Simulation summary

Formula & Method & Remark & Hole injection barrier [eV] \\
\hline
hexagonal YSi$_{2}$(10-10) contact to orthorhombic PbCl$_{2}$(100) & r2SCAN+rVV10 with HSE06 band edges & this method failed a lab check: a barrier's change between two metals on one substrate & 3.47 \\
interface between crystalline IrV and HfSiO$_{4}$, with 7 O/nm² at the interface & r2SCAN with HSE06 band edges & a learned potential made the glass; doubtful & 3.228 \\